Simulation summary

Cr<sub>3</sub>N<sub>2</sub> in R-3c, #167
functional: DFT (r2SCAN)
reflectance at 450 nm: 50 %
reflectance at 550 nm: 54 %
reflectance at 633 nm: 53 %
reflectance at 650 nm: 54 %

Ca<sub>3</sub>MgGa<sub>2</sub> in P4/mmm, #123
functional: DFT (r2SCAN)
reflectance at 450 nm: 58 %
reflectance at 550 nm: 65 %
reflectance at 633 nm: 63 %
reflectance at 650 nm: 64 %

YMgAg<sub>2</sub> in Fm-3m, #225
functional: DFT (r2SCAN)
reflectance at 450 nm: 41 %
reflectance at 550 nm: 49 %
reflectance at 633 nm: 71 %
reflectance at 650 nm: 73 %

BaLaAu<sub>3</sub> in Cmcm, #63
functional: DFT (r2SCAN)
reflectance at 450 nm: 43 %
reflectance at 550 nm: 46 %
reflectance at 633 nm: 47 %
reflectance at 650 nm: 48 %